DFT results

formula & space group & case & functional & remark & result \\
\hline
ruthenium dioxide & Pnma & (102) surface plane & r2SCAN+rVV10 & - & surface energy 1.3 J/m² \\
CsCuWTe4 & I-4 & - & r2SCAN & - & volume 36 Å³ per atom \\
Pt$_{56}$IrCo$_{15}$ & P$\bar{3}$1m & (0001) surface plane, slab: large & RPBE & - & adsorption energy of H2O by RPBE -0.22 eV; adsorption energy of NH3 by RPBE -0.93 eV; adsorption energy of H2O less that of NH3 by RPBE 0.71 eV \\
FeAs3 & P-1 & - & r2SCAN & - & net magnetic moment 0.0 μB per atom \\
LaPd6Sn & Fm-3m & - & LDA & - & formation energy -0.6 eV per atom \\
VZn$_4$Li$_3$S$_8$ & P$\bar{4}$ & - & r2SCAN & - & net magnetic moment 0.0 μB per atom \\
PrO(NO3) & P-62c & (10-10) surface & HSE06, as a correction to r2SCAN & 4f levels left out & electron affinity by HSE06 2.66 eV \\
Hf3ZrO8 & P1 & (-111) surface & r2SCAN & - & surface energy 1.2 J/m² \\